According to LAK on r2SCAN geometries, an O atom (bonded to 3 In and 1 Zn; 3.79 Å from the defect) at interstitial H (charge -1; as H on metal; nearest metals Ga at 1.6 Å, Zn at 1.8 Å, Ga at 2.9 Å, In at 3.0 Å and Ga at 3.2 Å) in amorphous InGaZnO₄ (remark: such values missed their lab check; a learned potential made the glass; usually not the lowest form at this charge) has a quadrupole coupling C_Q of ¹⁷O of -3.22 MHz.
At the DFT (r2SCAN) level, an O atom (bonded to 3 In; 2.89 Å from the defect) at an O vacancy holding two H (charge +2; as one H on metal and a hydroxyl; the missing O was bonded to 3 In and 1 Zn; nearest metals In at 2.1 Å, In at 2.1 Å, In at 2.6 Å, Zn at 2.7 Å and In at 3.6 Å) in amorphous phase of In-Ga-Zn-O with 5:1:3 cation stoichiometry (remark: such values missed their lab check; a learned potential made the glass; includes a lasting rearrangement of the glass) shows a quadrupole coupling C_Q of ¹⁷O of 4.65 MHz and a field-gradient asymmetry η of 0.73.
At the HSE06 on r2SCAN geometries level, an O atom (bonded to 2 In, 1 Ga and 1 Zn; 3.95 Å from the defect) at interstitial H (charge -1; as H on metal; nearest metals Zn at 1.7 Å, In at 1.8 Å, Zn at 2.6 Å, Ga at 3.2 Å and Zn at 3.2 Å) in amorphous phase of In-Ga-Zn-O with 1:1:4 cation stoichiometry (remark: such values missed their lab check; a learned potential made the glass; usually not the lowest form at this charge) shows a quadrupole coupling C_Q of ¹⁷O of -2.28 MHz.
At the DFT (r2SCAN) level, an O atom (bonded to 1 In, 1 Ga and 1 Zn at 1.83 to 2.25 Å) in amorphous phase of In-Ga-Zn-O with 3:1:2 cation stoichiometry (defect-free, quenched sample 6) (remark: such values missed their lab check; a learned potential made the glass) shows a quadrupole coupling C_Q of ¹⁷O of 5.26 MHz and a field-gradient asymmetry η of 0.81.
At the LAK on r2SCAN geometries level, an O atom (bonded to 1 Ga and 3 Zn; 3.37 Å from the defect) at interstitial H (charge +1; as a hydroxyl; nearest metals Ga at 2.4 Å, Ga at 2.5 Å, Zn at 2.8 Å, Zn at 2.9 Å and Zn at 3.3 Å) in amorphous Ga-Zn oxide (Ga:Zn = 2:1) (remark: such values missed their lab check; a learned potential made the glass; includes a lasting rearrangement of the glass) shows a quadrupole coupling C_Q of ¹⁷O of 2.43 MHz.
At the HSE06 on r2SCAN geometries level, an O atom (bonded to 4 In at 2.22 to 2.31 Å) in In-Ga-O in the amorphous phase (In:Ga at. ratio 3:1) (defect-free, quenched sample 1) (remark: such values missed their lab check; a learned potential made the glass) shows a quadrupole coupling C_Q of ¹⁷O of 1.47 MHz.
At the DFT (r2SCAN) level, an O atom (bonded to 1 In and 3 Zn; 3.50 Å from the defect) at interstitial H (charge -1; as a hydroxyl; nearest metals Ga at 2.4 Å, In at 2.7 Å, In at 2.8 Å, Zn at 3.0 Å and In at 3.0 Å) in amorphous phase of In-Ga-Zn-O with 1:1:2 cation stoichiometry (remark: such values missed their lab check; a learned potential made the glass; it may ionize in a larger cell; metals trap two of the electrons, and in HSE06 such forms are almost never as stable as charge +1; includes a lasting rearrangement of the glass) shows a quadrupole coupling C_Q of ¹⁷O of 1.53 MHz and a field-gradient asymmetry η of 0.72.
At the DFT (r2SCAN) level, an O atom (bonded to 2 In and 2 Zn; 2.27 Å from the defect) at an O vacancy holding two H (charge +2; as one H on metal and a hydroxyl; the missing O was bonded to 3 In and 1 Ga; nearest metals Ga at 1.8 Å, In at 2.3 Å, In at 2.5 Å, In at 2.5 Å and Ga at 3.6 Å) in amorphous In-Ga-Zn oxide (In:Ga:Zn = 2:1:2) (remark: such values missed their lab check; a learned potential made the glass) shows a quadrupole coupling C_Q of ¹⁷O of -2.90 MHz and a field-gradient asymmetry η of 0.42.
According to HSE06 on r2SCAN geometries, an O atom (bonded to 4 In; 3.29 Å from the defect) at interstitial H (charge -1; as a hydroxyl; nearest metals In at 2.6 Å, In at 2.6 Å, In at 3.2 Å, Ga at 3.3 Å and Zn at 3.7 Å) in amorphous phase of In-Ga-Zn-O with 3:1:1 cation stoichiometry (remark: such values missed their lab check; a learned potential made the glass; metals trap two of the electrons, and in HSE06 such forms are almost never as stable as charge +1) has a quadrupole coupling C_Q of ¹⁷O of 1.90 MHz.
According to HSE06 on r2SCAN geometries, an O atom (bonded to 3 In and 1 Zn; 3.44 Å from the defect) at interstitial H (charge -1; as a hydroxyl; nearest metals In at 2.5 Å, In at 2.6 Å, In at 2.8 Å, In at 2.8 Å and Zn at 3.4 Å) in amorphous In-Ga-Zn oxide (In:Ga:Zn = 10:1:1) (remark: such values missed their lab check; a learned potential made the glass; it may ionize in a larger cell; metals trap two of the electrons, and in HSE06 such forms are almost never as stable as charge +1) has a quadrupole coupling C_Q of ¹⁷O of -3.04 MHz.
According to LAK on r2SCAN geometries, an O atom (bonded to 1 In and 3 Zn; 3.57 Å from the defect) at interstitial H (charge -1; as a hydroxyl; nearest metals Zn at 2.3 Å, Zn at 2.4 Å, Zn at 2.5 Å, Zn at 2.7 Å and Zn at 2.9 Å) in In-Zn-O in the amorphous phase (In:Zn at. ratio 1:3) (remark: such values missed their lab check; a learned potential made the glass; it may ionize in a larger cell; metals trap two of the electrons, and in HSE06 such forms are almost never as stable as charge +1; includes a lasting rearrangement of the glass) has a quadrupole coupling C_Q of ¹⁷O of -2.68 MHz.
At the LAK on r2SCAN geometries level, an O atom (bonded to 1 In, 2 Ga and 1 Zn; 3.90 Å from the defect) at interstitial H (charge -1; as H on metal; nearest metals Zn at 1.6 Å, In at 2.0 Å, In at 3.3 Å, Ga at 3.4 Å and In at 3.6 Å) in amorphous phase of In-Ga-Zn-O with 2:2:1 cation stoichiometry (remark: such values missed their lab check; a learned potential made the glass; usually not the lowest form at this charge; includes a lasting rearrangement of the glass) shows a quadrupole coupling C_Q of ¹⁷O of -2.37 MHz.